Simulation summary

[PBE] cubic Al12Mo (space group Im-3), (001) surface plane, 11.4 Å thick: work function = 4.05 eV
[r2SCAN] rock salt hafnium nitride (space group Fm-3m), (001) surface plane, 6.8 Å thick: work function = 2.12 eV; vs expt.: HfN (Fm-3m): work function = 3.7 eV
[PBE] trigonal Al2Mg (space group P-3m1), (0001) surface plane, 7.2 Å thick: work function = 4.08 eV
[PBE] tetragonal ordered WGe0.5Si1.5 (space group P4mm), (110) surface plane, 6.9 Å thick: work function = 4.34 eV
[PBEsol] SrCu2Ga (space group R-3m), (11-20) surface, 8.4 Å film: work function = 3.61 eV
[PBE] NbN (niobium nitride), (11-20)-oriented film, around 9 angstroms thick, outermost niobium swapped out for tantalum: work function = 4.58 eV
[PBEsol] dhcp potassium, (10-10) surface plane, 8.2 Å thick: work function = 2.42 eV; vs expt.: K (Im-3m): work function = 2.2 eV (value at 0 K)
[PBE+rVV10L] W (tungsten), (001)-oriented film, around 8 angstroms thick, outermost tungsten swapped out for indium: work function = 4.53 eV
[PBE] MoTe2 (molybdenum ditelluride), Bi incorporated on the Te sublattice (Bi_Te) in a sheet, site fraction 1/24: work function = 4.71 eV
[PBE] NaLaNi2O4 (space group Amm2), (010) surface, 7.3 Å film: work function = 2.94 eV
[MS2] B20 CoSi (space group P213), (001) surface, 11.0 Å film: work function = 4.56 eV; vs expt.: CoSi (P213): work function = 4.87 eV (polycrystal)
[PBE] orthorhombic TiHfN (space group Cmmm), (010) surface plane, 3.8 Å thick: work function = 3.74 eV